First-principles data

1. Mg3CdZn2S6 [C2]: r2SCAN (remark: doubtful: it includes the strain energy of another functional's geometry) mixing enthalpy with respect to I-4m2 Cd2ZnS3 and I-4m2 Mg2ZnS3 -0.340 meV per atom